1. lanthanum copper tin selenide La3CuSnSe7 [P6_3]: r2SCAN, of the electrons alone, at long wavelengths refractive index 2.823, birefringence 0.034
2. sodium hexafluoroaluminate (Na3AlF6) [R3]: r2SCAN, of the electrons alone, at long wavelengths refractive index 1.347, birefringence 0.000 [measured: Na3AlF6 (P21/c): refractive index 1.35 (at 5000 nm); Na3AlF6 (cryolite, monoclinic, P21/c): size of the birefringence 0.001 (at 589 nm, maximum birefringence)]